{"formula": "CuAlSiSe4", "sg": "I-4", "xc": "DFT (r2SCAN)", "remark": "without LO-TO splitting", "highest phonon wavenumber at q = 0 (without LO–TO splitting) [cm-1]": 417}
{"formula": "InGa4Bi5", "sg": "I-4m2", "case": "on the lattice of InGa4Sb5", "xc": "DFT (r2SCAN)", "remark": "without LO-TO splitting", "highest phonon wavenumber at q = 0 (without LO–TO splitting) [cm-1]": 214}
{"formula": "HgZn3S4", "sg": "Cm", "xc": "DFT (r2SCAN)", "remark": "without LO-TO splitting", "highest phonon wavenumber at q = 0 (without LO–TO splitting) [cm-1]": 332}
{"formula": "AlSCl", "sg": "P3m1", "case": "+0.5% uniaxial strain along [1-100]", "xc": "rVV10", "remark": "without LO-TO splitting", "highest phonon wavenumber at q = 0 (without LO–TO splitting) [cm-1]": 553}
{"formula": "V5Nb", "sg": "Cmmm", "xc": "DFT-PBEsol", "remark": "without LO-TO splitting", "highest phonon wavenumber at q = 0 (without LO–TO splitting) [cm-1]": 273}
{"formula": "Be2SbN3", "sg": "Cmc21", "case": "at 10 GPa", "xc": "r²SCAN+D3(BJ)", "remark": "without LO-TO splitting", "highest phonon wavenumber at q = 0 (without LO–TO splitting) [cm-1]": 828}
{"formula": "ordered In0.5Al0.25Ga0.25S", "sg": "Cm", "case": "+1% biaxial strain in the (010) plane", "xc": "DFT-PBEsol", "remark": "without LO-TO splitting", "highest phonon wavenumber at q = 0 (without LO–TO splitting) [cm-1]": 458}
{"formula": "ordered MgGe0.5Sn0.5", "sg": "I4/mmm", "xc": "hybrid DFT (HSE06)", "remark": "without LO-TO splitting", "highest phonon wavenumber at q = 0 (without LO–TO splitting) [cm-1]": 219}